Calculations on O adsorbed on the Os/Ir/Os(0001) sandwich structure with r2SCAN (VASP, four layers) yield an adsorption energy of oxygen at a coverage of 1/4 ML of -2.74 eV and a ΔΦ at 1/4 ML of -0.08 eV.
With BEEF-vdW (VASP, free layers: 2, k points: 12, layers: 4, spin orbit: False), we obtain for the O/Au(111) system at an applied strain of +2% an adsorption energy of oxygen at a coverage of 1/4 ML of -0.03 eV and a ν(O–surface) at 1/4 ML coverage of 329 cm-1.
With HSE06 (VASP, free layers: 2, k points: 12, layers: 4), we obtain for oxygen on Cu(111) at +0.5% strain an adsorption energy of oxygen at a coverage of 1/4 ML of -1.12 eV, a differential O chemisorption energy (1/4 → 1/2 ML) of 0.29 eV and a ΔΦ at 1/4 ML of 1.28 eV.
With r2SCAN (VASP), we obtain for atomic oxygen on the Mo monolayer supported on Rh/Os(0001) an adsorption energy of oxygen at a coverage of 1/4 ML of -4.37 eV, a differential O chemisorption energy (1/4 → 1/2 ML) of -4.38 eV and an incremental adsorption energy of O from 1/2 to 1 ML coverage of -3.79 eV.
With HSE06 (our DFT code, free layers: 2, k points: 12, layers: 4), we obtain for O adsorbed on the Al/Mg/Al(111) sandwich structure (remark: a layer is far from its own lattice) an adsorption energy of oxygen at a coverage of 1/4 ML of -4.30 eV and a ΔΦ at 1/4 ML of -0.01 eV.
With BEEF-vdW (Quantum ESPRESSO, free layers: 2, k points: 12, layers: 4), we obtain for oxygen adsorbed on a Ni bilayer on Cu(111) at a strain of +2% an adsorption energy of oxygen at a coverage of 1/4 ML of -2.46 eV.
Calculations on the O/Ag(111) system at an applied strain of +2% with BEEF-vdW (VASP, free layers: 2, k points: 12, layers: 4) yield an adsorption energy of oxygen at a coverage of 1/4 ML of -0.34 eV and a ν(O–surface) at 1/4 ML coverage of 324 cm-1.
Calculations on the O/Ir(111) system at an applied strain of +5% with r2SCAN (VASP) yield an adsorption energy of oxygen at a coverage of 1/4 ML of -1.76 eV and a differential O chemisorption energy (1/4 → 1/2 ML) of -1.50 eV.
Calculations on the O/Sc(0001) system at an applied strain of +2% with BEEF-vdW (Quantum ESPRESSO, free layers: 2, k points: 12, layers: 4) yield an adsorption energy of oxygen at a coverage of 1/4 ML of -6.39 eV and a differential O chemisorption energy (1/4 → 1/2 ML) of -6.36 eV.
With PET-MAD (a learned potential), we obtain for oxygen on a monolayer of Rh on Au on Ag(111) an adsorption energy of oxygen at a coverage of 1/4 ML of -4.08 eV, a differential O chemisorption energy (1/4 → 1/2 ML) of -3.40 eV, an incremental adsorption energy of O from 1/2 to 1 ML coverage of -2.51 eV and a ν(O–surface) at 1/4 ML coverage of 403 cm-1.
Calculations on O on Cu/Rh/Cu(111) (ε = +1%) with r2SCAN (our DFT code, four layers) yield an adsorption energy of oxygen at a coverage of 1/4 ML of -2.08 eV and a differential O chemisorption energy (1/4 → 1/2 ML) of -0.49 eV.
With the mean of r2SCAN and BEEF-vdW, we obtain for the O/Tc(0001) system at an applied strain of +2% an adsorption energy of oxygen at a coverage of 1/4 ML of -3.75 eV, a differential O chemisorption energy (1/4 → 1/2 ML) of -3.47 eV and an energy cost of switching the first and second atomic layers with O on the surface of 0.00 eV atom⁻¹.
With r2SCAN (VASP, free layers: 2, k points: 12, layers: 4), we obtain for the O/Re(0001) system at an applied strain of +0.5% an adsorption energy of oxygen at a coverage of 1/4 ML of -3.76 eV and a ΔΦ at 1/4 ML of 0.10 eV.
With r2SCAN (our DFT code, four layers), we obtain for O_ads on Ru(0001) covered with one monolayer of Co an adsorption energy of oxygen at a coverage of 1/4 ML of -3.22 eV and a ν(O–surface) at 1/4 ML coverage of 428 cm-1.
With the mean of r2SCAN and BEEF-vdW, we obtain for oxygen on a monolayer of Co on Ni on Co(0001) an adsorption energy of oxygen at a coverage of 1/4 ML of -2.71 eV and an energy cost of switching the first and second atomic layers with O on the surface of 0.12 eV atom⁻¹.
With the mean of r2SCAN and BEEF-vdW, we obtain for the O/Pd(111) system at an applied strain of +1% an adsorption energy of oxygen at a coverage of 1/4 ML of -1.45 eV, a differential O chemisorption energy (1/4 → 1/2 ML) of -0.72 eV, an incremental adsorption energy of O from 1/2 to 1 ML coverage of 0.51 eV, a ΔΦ at 1/4 ML of 0.55 eV, a ν(O–surface) at 1/4 ML coverage of 432 cm-1 and an energy cost of switching the first and second atomic layers with O on the surface of 0.00 eV atom⁻¹.
With the mean of r2SCAN and BEEF-vdW, we obtain for O_ads on Ta(110) covered with one monolayer of Nb an adsorption energy of oxygen at a coverage of 1/4 ML of -4.76 eV, a differential O chemisorption energy (1/4 → 1/2 ML) of -4.63 eV and an energy cost of switching the first and second atomic layers with O on the surface of 0.12 eV atom⁻¹.
Calculations on O on Ru/Rh/Ru(0001) (ε = -1%) with PET-MAD (a learned potential) yield an adsorption energy of oxygen at a coverage of 1/4 ML of -3.76 eV, a differential O chemisorption energy (1/4 → 1/2 ML) of -3.45 eV, an incremental adsorption energy of O from 1/2 to 1 ML coverage of -2.51 eV and a ν(O–surface) at 1/4 ML coverage of 531 cm-1.
With the mean of r2SCAN and BEEF-vdW, we obtain for oxygen on +2%-strained Rh_ML/Ir(111) an adsorption energy of oxygen at a coverage of 1/4 ML of -2.05 eV, a ΔΦ at 1/4 ML of 0.41 eV and an energy cost of switching the first and second atomic layers with O on the surface of 0.18 eV atom⁻¹.
Calculations on oxygen on +3%-strained Mo_ML/Pt(111) with the mean of r2SCAN and BEEF-vdW yield an adsorption energy of oxygen at a coverage of 1/4 ML of -4.50 eV, a differential O chemisorption energy (1/4 → 1/2 ML) of -4.39 eV, an incremental adsorption energy of O from 1/2 to 1 ML coverage of -3.91 eV, a ΔΦ at 1/4 ML of -0.20 eV, a ν(O–surface) at 1/4 ML coverage of 488 cm-1 and an energy cost of switching the first and second atomic layers with O on the surface of 0.82 eV atom⁻¹.
With the mean of r2SCAN and BEEF-vdW, we obtain for oxygen on a monolayer of Ru on Os on Ru(0001) at +2% strain an adsorption energy of oxygen at a coverage of 1/4 ML of -2.91 eV, a differential O chemisorption energy (1/4 → 1/2 ML) of -2.26 eV and an energy cost of switching the first and second atomic layers with O on the surface of 0.19 eV atom⁻¹.
With PET-MAD (a learned potential), we obtain for O_ads on Ta(110) covered with one monolayer of Al an adsorption energy of oxygen at a coverage of 1/4 ML of -5.54 eV, a differential O chemisorption energy (1/4 → 1/2 ML) of -5.49 eV, an incremental adsorption energy of O from 1/2 to 1 ML coverage of -6.00 eV and a ν(O–surface) at 1/4 ML coverage of 320 cm-1.
Calculations on O adsorbed on the Os/Rh/Os(0001) sandwich structure with r2SCAN (VASP, four layers) yield an adsorption energy of oxygen at a coverage of 1/4 ML of -2.82 eV and a ΔΦ at 1/4 ML of -0.08 eV.
With r2SCAN (VASP, free layers: 2, k points: 12, layers: 4), we obtain for O* on the Rh monolayer of Rh/Ru/Ag(111) with +1.6% applied strain an adsorption energy of oxygen at a coverage of 1/4 ML of -2.62 eV, a differential O chemisorption energy (1/4 → 1/2 ML) of -1.80 eV and an incremental adsorption energy of O from 1/2 to 1 ML coverage of -1.20 eV.
With r2SCAN (VASP, free layers: 2, k points: 12, layers: 4), we obtain for oxygen on a monolayer of Al on Ag(111) at +2% strain an adsorption energy of oxygen at a coverage of 1/4 ML of -4.66 eV and a ν(O–surface) at 1/4 ML coverage of 332 cm-1.
Calculations on the O/Rh(111) system at an applied strain of +1.5% with HSE06 (our DFT code, free layers: 2, k points: 16, layers: 4) yield an adsorption energy of oxygen at a coverage of 1/4 ML of -2.07 eV and a ΔΦ at 1/4 ML of 0.85 eV.
Calculations on oxygen on a monolayer of Rh on Tc on Rh(111) with the mean of r2SCAN and BEEF-vdW yield an adsorption energy of oxygen at a coverage of 1/4 ML of -1.74 eV, a differential O chemisorption energy (1/4 → 1/2 ML) of -1.04 eV and an energy cost of switching the first and second atomic layers with O on the surface of -0.37 eV atom⁻¹.
With the mean of r2SCAN and BEEF-vdW, we obtain for O on Th(111) an adsorption energy of oxygen at a coverage of 1/4 ML of -5.42 eV, a differential O chemisorption energy (1/4 → 1/2 ML) of -5.37 eV, an incremental adsorption energy of O from 1/2 to 1 ML coverage of -5.38 eV, a ΔΦ at 1/4 ML of 0.00 eV, a ν(O–surface) at 1/4 ML coverage of 350 cm-1 and an energy cost of switching the first and second atomic layers with O on the surface of 0.00 eV atom⁻¹.
Calculations on O_ads on Ag(111) covered with one monolayer of Mo with the mean of r2SCAN and BEEF-vdW yield an adsorption energy of oxygen at a coverage of 1/4 ML of -4.70 eV, a differential O chemisorption energy (1/4 → 1/2 ML) of -4.58 eV, an incremental adsorption energy of O from 1/2 to 1 ML coverage of -3.88 eV, a ΔΦ at 1/4 ML of -0.53 eV, a ν(O–surface) at 1/4 ML coverage of 427 cm-1 and an energy cost of switching the first and second atomic layers with O on the surface of 1.7 eV atom⁻¹.
Calculations on oxygen on a monolayer of Tc on Re(0001) with the mean of r2SCAN and BEEF-vdW yield an adsorption energy of oxygen at a coverage of 1/4 ML of -3.70 eV, a ν(O–surface) at 1/4 ML coverage of 502 cm-1 and an energy cost of switching the first and second atomic layers with O on the surface of 0.20 eV atom⁻¹.
With the mean of r2SCAN and BEEF-vdW, we obtain for oxygen on +1%-strained Rh_ML/Ag(111) an adsorption energy of oxygen at a coverage of 1/4 ML of -3.09 eV, a differential O chemisorption energy (1/4 → 1/2 ML) of -2.30 eV and an energy cost of switching the first and second atomic layers with O on the surface of 0.82 eV atom⁻¹.
Calculations on O* on the Rh monolayer of Rh/Os/Ru(0001) with +3% applied strain with BEEF-vdW (Quantum ESPRESSO, free layers: 2, k points: 12, layers: 4) yield an adsorption energy of oxygen at a coverage of 1/4 ML of -1.72 eV and a ΔΦ at 1/4 ML of 1.04 eV.